Computed values

harmonic transition-state theory on optB88-vdW//rev-vdW-DF2 predicts that the reaction Rh(hfac)(CO)2* + O* → Rh(CO)2* + CF3C(O)2CHC(CF3)O* on Rh(211) precovered with 5.6 O per nm² (1.78 nm² cell, hfac: hexafluoroacetylacetonate) (remark: the same calculation in rev-vdW-DF2 missed its lab check on clean surfaces' barriers; the layer rearranges into a higher form than its reference, and a lower one may exist; the barrier may be too low, as DFT didn't follow the whole path; DFT didn't follow the whole path; may be too fast, as any rise to the separated fragments isn't counted) has a log10 of the forward rate constant in s⁻¹ (200 °C, per site at unit coverages) of 0.5, a log10 of the forward rate constant in s⁻¹ (300 °C, per site at unit coverages) of 2.5 and a log10 of the forward rate constant in s⁻¹ (400 °C, per site at unit coverages) of 4.0. harmonic transition-state theory on r2SCAN+rVV10//rev-vdW-DF2 gives MoOCl4* → MoCl4* + O* over Si-terminated tetragonal MoSi2(112) in the presence of 6.5 CH3 per nm² (1.24 nm² cell) (remark: the same calculation in rev-vdW-DF2 missed its lab check on clean surfaces' barriers; the surface itself rearranges; the layer rearranges into a higher form than its reference, and a lower one may exist; an adsorbed state may be short-lived; the layer has a lower arrangement that the search missed; the saddle has no imaginary mode on a rigid slab; may include a further rebuilding of the surface; may be too fast, as any rise to the separated fragments isn't counted) a log10 of the forward rate constant in s⁻¹ (200 °C) of -2.3, a log10 of the forward rate constant in s⁻¹ (300 °C) of 0.5 and a log10 of the forward rate constant in s⁻¹ (400 °C) of 2.4. harmonic transition-state theory on r2SCAN+rVV10//rev-vdW-DF2 gives the reaction Ni(tmeda)Cl2* → NiCl2* + tmeda* on Ni(111) (tmeda: tetramethylethylenediamine) (remark: the same calculation in rev-vdW-DF2 missed its lab check on barriers; may be bound too weakly, as this method favours another spin; the barrier may be far too high, as the path may not begin at the reactant's lowest pose; it probably has a faster way to split; only an estimate, as no saddle converged) a log10 of the forward rate constant in s⁻¹ (200 °C) of 10.2, a log10 of the forward rate constant in s⁻¹ (300 °C) of 10.7, a log10 of the forward rate constant in s⁻¹ (400 °C) of 11.1, a log10 of the backward rate constant in s⁻¹ (300 °C, per site at unit coverages) of 8.4 and a log10 of the reaction probability per collision from the gas (300 °C) of 0.0. harmonic transition-state theory on RPBE//rev-vdW-DF2 gives dissociation of adsorbed SiH2I2 into SiHI2* and H* on Si-terminated CoSi2(111) bearing 0.7 ⁱPr-DAD per nm² (1.49 nm² cell, iPr-dad: 1,4-diisopropyl-1,4-diazabutadiene) (remark: the saddle is mainly another motion than the bond's breaking; the reactant is unbound in this method, so this means little) a log10 of the forward rate constant in s⁻¹ (200 °C) of 8.7, a log10 of the forward rate constant in s⁻¹ (300 °C) of 9.3 and a log10 of the forward rate constant in s⁻¹ (400 °C) of 9.7. harmonic transition-state theory on rev-vdW-DF2 predicts that the reaction CH3C(CH3)CH3* → CH3C(CH2)CH3* + H* on Al-terminated NiAl(100) (remark: this method missed its lab check on barriers) has a log10 of the forward rate constant in s⁻¹ (200 °C) of 3.0, a log10 of the forward rate constant in s⁻¹ (300 °C) of 4.6, a log10 of the forward rate constant in s⁻¹ (400 °C) of 5.8 and a log10 of the backward rate constant in s⁻¹ (300 °C, per site at unit coverages) of -0.2. harmonic transition-state theory on optB88-vdW//rev-vdW-DF2 gives the reaction Ti(CH2)* → Ti* + CH2* on Si/Ti-terminated C54-TiSi2(131) (axes a < b < c) (remark: the same calculation in rev-vdW-DF2 missed its lab check on barriers) a log10 of the forward rate constant in s⁻¹ (200 °C) of 9.2, a log10 of the forward rate constant in s⁻¹ (300 °C) of 9.9, a log10 of the forward rate constant in s⁻¹ (400 °C) of 10.4 and a log10 of the backward rate constant in s⁻¹ (300 °C, per site at unit coverages) of 9.0. harmonic transition-state theory on rev-vdW-DF2 gives the dissociation of adsorbed CH3C(O)CHCHCHCH into adsorbed CH2C(O)CHCHCHCH and H on Pt(111) (remark: this method missed its lab check on barriers) a log10 of the forward rate constant in s⁻¹ (200 °C) of 4.5, a log10 of the forward rate constant in s⁻¹ (300 °C) of 5.8, a log10 of the forward rate constant in s⁻¹ (400 °C) of 6.8 and a log10 of the backward rate constant in s⁻¹ (300 °C, per site at unit coverages) of 4.8. harmonic transition-state theory on rev-vdW-DF2 predicts that the reaction Co(Me-amd)2* → Co(Me-amd)* + Me-amd* on Co(0001) (Me-amd: N,N'-dimethylacetamidinate) (remark: this method missed its lab check on barriers) has a log10 of the forward rate constant in s⁻¹ (200 °C) of 4.1, a log10 of the forward rate constant in s⁻¹ (300 °C) of 5.9, a log10 of the forward rate constant in s⁻¹ (400 °C) of 7.2, a log10 of the backward rate constant in s⁻¹ (300 °C, per site at unit coverages) of 5.1 and a log10 of the reaction probability per collision from the gas (300 °C) of 0.0. harmonic transition-state theory on r2SCAN+rVV10//rev-vdW-DF2 gives the reaction Ni(CH2CHCH2)(Cp)* → Ni(CH2CHCH2)* + (Cp)* on Ni/Si-terminated NiSi(111) precovered with 7.8 Ni per nm² (1.16 nm² cell) (remark: the same calculation in rev-vdW-DF2 missed its lab check on clean surfaces' barriers; an adsorbed state may be short-lived; only an estimate, as no saddle converged; may be too fast, as any rise to the separated fragments isn't counted) a log10 of the forward rate constant in s⁻¹ (200 °C) of 11.7, a log10 of the forward rate constant in s⁻¹ (300 °C) of 11.9 and a log10 of the forward rate constant in s⁻¹ (400 °C) of 12.1. harmonic transition-state theory on rev-vdW-DF2 predicts that cleavage of Si2H6* into SiH3SiH2* + H* on a NbSi2(10-12) slab terminated by Si and pre-covered by 7.8 CH3O per nm² (1.53 nm² cell) (remark: this method missed its lab check on clean surfaces' barriers; the surface itself rearranges; an adsorbed state may be short-lived; it may split as it lands; the barrier may be far too high, as the top wasn't joined to the reactant; no saddle, as the path falls straight to the products) has a log10 of the forward rate constant in s⁻¹ (200 °C) of -2.1, a log10 of the forward rate constant in s⁻¹ (300 °C) of -0.1 and a log10 of the forward rate constant in s⁻¹ (400 °C) of 1.3. harmonic transition-state theory on RPBE//rev-vdW-DF2 predicts that the reaction CH3OH* → CH3O* + H* on Mo(110) precovered with 1.7 C6H6 per nm² (1.75 nm² cell) has a log10 of the forward rate constant in s⁻¹ (200 °C) of 9.8, a log10 of the forward rate constant in s⁻¹ (300 °C) of 10.3, a log10 of the forward rate constant in s⁻¹ (400 °C) of 10.7 and a log10 of the backward rate constant in s⁻¹ (300 °C, per site at unit coverages) of -0.5. harmonic transition-state theory on optB88-vdW//rev-vdW-DF2 predicts that the reaction Ir(C2H4)2(acac)* → Ir(CH3C(O)CC(CH3)O)(C2H4)2* + H* on Ir(111) precovered with 5.6 NH per nm² (1.61 nm² cell, acac: acetylacetonate) (remark: the same calculation in rev-vdW-DF2 missed its lab check on clean surfaces' barriers; the layer has a lower arrangement that the search missed; the layer rearranges into a higher form than its reference, and a lower one may exist; the search may have missed a lower arrangement of the layer; may be too fast, as any rise to the separated fragments isn't counted) has a log10 of the forward rate constant in s⁻¹ (200 °C) of 1.4, a log10 of the forward rate constant in s⁻¹ (300 °C) of 3.6, a log10 of the forward rate constant in s⁻¹ (400 °C) of 5.1 and a log10 of the reaction probability per collision from the gas (300 °C, if the layer doesn't block it) of -5.1. harmonic transition-state theory on RPBE//rev-vdW-DF2 gives the reaction Al(CH3)2(Cp)* → Al(CH3)2* + (Cp)* on Al-terminated Ni2Al3(10-11) (remark: an adsorbate's ring lies on the surface, and has nearly left its metal) a log10 of the forward rate constant in s⁻¹ (200 °C) of 13.0, a log10 of the forward rate constant in s⁻¹ (300 °C) of 13.1 and a log10 of the forward rate constant in s⁻¹ (400 °C) of 13.1. harmonic transition-state theory on rev-vdW-DF2 predicts that the cyclo[CH(SiCl)CHCHCHCH](a) → cyclo[CH(Si)CHCHCHCH](a) + Cl(a) step on a Mo5Si3(110) slab with Si termination (remark: this method missed its lab check on barriers) has a log10 of the forward rate constant in s⁻¹ (200 °C) of 4.0, a log10 of the forward rate constant in s⁻¹ (300 °C) of 5.5, a log10 of the forward rate constant in s⁻¹ (400 °C) of 6.5 and a log10 of the backward rate constant in s⁻¹ (300 °C, per site at unit coverages) of 3.2. harmonic transition-state theory on rev-vdW-DF2 gives the reaction H2* + Cl* → HCl* + H* on Si-terminated MnP-type RhSi(011) (axes b < a < c) precovered with 8.8 Cl per nm² (1.58 nm² cell) (remark: this method missed its lab check on clean surfaces' barriers) a log10 of the forward rate constant in s⁻¹ (200 °C, per site at unit coverages) of 6.6, a log10 of the forward rate constant in s⁻¹ (300 °C, per site at unit coverages) of 7.7, a log10 of the forward rate constant in s⁻¹ (400 °C, per site at unit coverages) of 8.5 and a log10 of the backward rate constant in s⁻¹ (300 °C, per site at unit coverages) of 7.7. harmonic transition-state theory on rev-vdW-DF2 gives the reaction Ru(Me-amd)2(CO)2* → Ru(Me-amd)(CO)2* + Me-amd* on Ru(0001) precovered with 12.6 Si per nm² (1.59 nm² cell, Me-amd: N,N'-dimethylacetamidinate) (remark: this method missed its lab check on clean surfaces' barriers; the surface itself rearranges; an adsorbed state may be short-lived; the layer has a lower arrangement that the search missed; the search may have missed a lower arrangement of the layer; the path may rise further; only an estimate, as no saddle converged; may be too fast, as any rise to the separated fragments isn't counted) a log10 of the forward rate constant in s⁻¹ (200 °C) of 12.4, a log10 of the forward rate constant in s⁻¹ (300 °C) of 12.4 and a log10 of the forward rate constant in s⁻¹ (400 °C) of 12.4. harmonic transition-state theory on rev-vdW-DF2 gives Si3H8* → SiH3SiH2SiH2* + H* on Si-terminated IrSi(011) (b < a < c) with 5.1 F nm⁻² preadsorbed (1.57 nm² cell) (remark: this method missed its lab check on clean surfaces' barriers; an adsorbed state may be short-lived; it may split as it lands) a log10 of the forward rate constant in s⁻¹ (200 °C) of 10.5, a log10 of the forward rate constant in s⁻¹ (300 °C) of 10.9 and a log10 of the forward rate constant in s⁻¹ (400 °C) of 11.1. harmonic transition-state theory on optB88-vdW//rev-vdW-DF2 gives the reaction RuHCl(CO)3* → RuCl(CO)3* + H* on Al/Ru-terminated RuAl(110) (remark: the same calculation in rev-vdW-DF2 missed its lab check on barriers) a log10 of the forward rate constant in s⁻¹ (200 °C) of 13.0, a log10 of the forward rate constant in s⁻¹ (300 °C) of 13.1, a log10 of the forward rate constant in s⁻¹ (400 °C) of 13.1 and a log10 of the backward rate constant in s⁻¹ (300 °C, per site at unit coverages) of 8.0. harmonic transition-state theory on optB88-vdW//rev-vdW-DF2 gives the reaction AlH(CH3)2* → AlH(CH3)* + CH3* on Al-terminated γ-TiAl(110) precovered with 7.3 I per nm² (1.37 nm² cell) (remark: the same calculation in rev-vdW-DF2 missed its lab check on clean surfaces' barriers; the surface itself rearranges; the layer rearranges into a lower form than its reference; an adsorbed state may be short-lived; the layer has a lower arrangement that the search missed; the barrier may be too high, as the path starts above the reactants' lowest state; counts from the reactant's rearranged layer; the top may be too high, as its layer is in a higher form than the reactant's; the search may have missed a lower arrangement of the layer; may include a further rebuilding of the surface; no saddle was found on the path) a log10 of the forward rate constant in s⁻¹ (200 °C) of -2.4, a log10 of the forward rate constant in s⁻¹ (300 °C) of 0.4 and a log10 of the forward rate constant in s⁻¹ (400 °C) of 2.4. harmonic transition-state theory on optB88-vdW//rev-vdW-DF2 gives the surface dissociation step CH2C* + * → CHC* + H* on Si/Ti-terminated Ti5Si3(0001) (remark: the same calculation in rev-vdW-DF2 missed its lab check on barriers; the program warned about an electronic state; an adsorbed atom has sunk below the surface) a log10 of the forward rate constant in s⁻¹ (200 °C) of 8.5, a log10 of the forward rate constant in s⁻¹ (300 °C) of 9.3 and a log10 of the forward rate constant in s⁻¹ (400 °C) of 9.9. harmonic transition-state theory on RPBE//rev-vdW-DF2 predicts that the dissociation of adsorbed cyclopentadienylaluminium dichloride into adsorbed AlCl2 and adsorbed cyclopentadienyl on the (110) surface of Al/Co-terminated CoAl (remark: an adsorbate's ring lies on the surface, and has nearly left its metal; may include the slab's own magnetism) has a log10 of the forward rate constant in s⁻¹ (200 °C) of 9.2, a log10 of the forward rate constant in s⁻¹ (300 °C) of 10.0 and a log10 of the forward rate constant in s⁻¹ (400 °C) of 10.6. harmonic transition-state theory on optB88-vdW//rev-vdW-DF2 gives the dissociation step AlH(CH3)2(ad) → AlH(CH3)(ad) + CH3(ad) on Al/Rh-terminated RhAl(110) precovered with 15.8 × 10¹⁴ Rh atoms/cm² (1.01 nm² cell) (remark: the same calculation in rev-vdW-DF2 missed its lab check on clean surfaces' barriers; a bond is so stretched that an adsorbate may be little more than its pieces; a pose with a barely broken bond is lower; an adsorbed state may be short-lived; it may split as it lands; the barrier may be far too high, as the top wasn't joined to the reactant; no saddle, as the path falls straight to the products) a log10 of the forward rate constant in s⁻¹ (200 °C) of 8.9, a log10 of the forward rate constant in s⁻¹ (300 °C) of 9.5 and a log10 of the forward rate constant in s⁻¹ (400 °C) of 9.8. harmonic transition-state theory on rev-vdW-DF2 predicts that the reaction Al(N(CH3)2)(C2H5)* → Al(N(CH3)2)* + C2H5* on Al-terminated D023-ZrAl3(110) (remark: this method missed its lab check on barriers) has a log10 of the forward rate constant in s⁻¹ (200 °C) of 5.0, a log10 of the forward rate constant in s⁻¹ (300 °C) of 6.4, a log10 of the forward rate constant in s⁻¹ (400 °C) of 7.3 and a log10 of the backward rate constant in s⁻¹ (300 °C, per site at unit coverages) of 11.5. harmonic transition-state theory on rev-vdW-DF2 gives the reaction ScCp2Cl* → Sc(cyclo[CCHCHCHCH])CpCl* + H* on Al/Sc-terminated Al3Sc(111) precovered with 10.3 H per nm² (2.03 nm² cell) (remark: this method missed its lab check on clean surfaces' barriers; may be too fast, as any rise to the separated fragments isn't counted) a log10 of the forward rate constant in s⁻¹ (200 °C) of 1.1, a log10 of the forward rate constant in s⁻¹ (300 °C) of 3.1 and a log10 of the forward rate constant in s⁻¹ (400 °C) of 4.5.